DFT results

Gd2Mo3O12 (space group Pba2), interstitial N by r²SCAN => E_bind (single N interstitial) -3.31 eV, ΔV_rel(N_i) 3.2 Å^3, Δμ_tot of the cell upon incorporation of a single N atom 1 μ_B
Ce3Zn4Si4 (space group Immm), interstitial N by r²SCAN => E_bind (single N interstitial) 1.11 eV, ΔV_rel(N_i) 5.6 Å^3, Δμ_tot of the cell upon incorporation of a single N atom -0.24 μ_B
Ag3Pd6Te (space group P2_1/m, no. 11), point defect N_{i} by r²SCAN => E_bind (single N interstitial) -2.18 eV, ΔV_rel(N_i) 10.4 Å^3, Δμ_tot of the cell upon incorporation of a single N atom 0.00 μ_B
Hg2CdTe3 (space group Cc), interstitial N by r²SCAN+rVV10 => E_bind (single N interstitial) -3.33 eV, ΔV_rel(N_i) 4.2 Å^3, Δμ_tot of the cell upon incorporation of a single N atom 1 μ_B
Hf3MgN (space group Cmcm, no. 63), point defect N_{i} by r²SCAN => E_bind (single N interstitial) 3.10 eV, ΔV_rel(N_i) 0.2 Å^3, Δμ_tot of the cell upon incorporation of a single N atom 0.00 μ_B
ordered InAs0.75P0.25 (space group Pmm2, no. 25), point defect N_{i} by r²SCAN+rVV10 => E_bind (single N interstitial) -2.12 eV, ΔV_rel(N_i) 12.8 Å^3, Δμ_tot of the cell upon incorporation of a single N atom 1 μ_B
Bi3Sc4Te (space group Cmmm, no. 65), point defect N_{i} by r²SCAN+rVV10 (remark: sensitive to the k-mesh) => E_bind (single N interstitial) 0.81 eV
Al3Co (space group C2/m, no. 12), point defect N_{i} by r²SCAN => E_bind (single N interstitial) 0.21 eV, ΔV_rel(N_i) 6.9 Å^3, Δμ_tot of the cell upon incorporation of a single N atom 0.00 μ_B
Fe3MnSi4 (space group R3, no. 146), point defect N_{i} by r²SCAN => E_bind (single N interstitial) -1.77 eV, ΔV_rel(N_i) 9.8 Å^3, Δμ_tot of the cell upon incorporation of a single N atom -0.90 μ_B
ordered CdSe0.25S0.75 (space group Pmn2_1, no. 31), point defect N_{i} by r²SCAN+rVV10 => E_bind (single N interstitial) -3.32 eV, ΔV_rel(N_i) 11.8 Å^3, Δμ_tot of the cell upon incorporation of a single N atom 1 μ_B
Ti3Se (space group Cmcm), interstitial N by r²SCAN => E_bind (single N interstitial) 3.75 eV, ΔV_rel(N_i) 1.5 Å^3, Δμ_tot of the cell upon incorporation of a single N atom 0.00 μ_B
CoFe6Si (space group P4/mmm, no. 123), point defect N_{i} by r²SCAN => E_bind (single N interstitial) -0.60 eV, ΔV_rel(N_i) 9.0 Å^3, Δμ_tot of the cell upon incorporation of a single N atom 0.11 μ_B
Zn6Ba2Si3 (space group P-62m, no. 189), point defect N_{i} by r²SCAN => E_bind (single N interstitial) 0.95 eV, ΔV_rel(N_i) 16.6 Å^3, Δμ_tot of the cell upon incorporation of a single N atom 0.00 μ_B
Nb2C (space group P-3m1, no. 164), point defect N_{i} by PBEsol => E_bind (single N interstitial) 2.73 eV, ΔV_rel(N_i) 2.0 Å^3, Δμ_tot of the cell upon incorporation of a single N atom 0.00 μ_B
Zr8C4O3 (space group C2/m, no. 12), point defect N_{i} by r²SCAN (remark: with one O atom pushed out of its site, with the framework broken) => E_bind (single N interstitial) 3.83 eV
Al5Ti2Sc (space group I4/mmm, no. 139), point defect N_{i} by r²SCAN => E_bind (single N interstitial) 1.96 eV, ΔV_rel(N_i) 3.5 Å^3, Δμ_tot of the cell upon incorporation of a single N atom 1.66 μ_B
ordered Ta0.5Nb0.5VNi (space group Amm2, no. 38), point defect N_{i} by r²SCAN => E_bind (single N interstitial) 1.45 eV, ΔV_rel(N_i) 4.5 Å^3, Δμ_tot of the cell upon incorporation of a single N atom 0.00 μ_B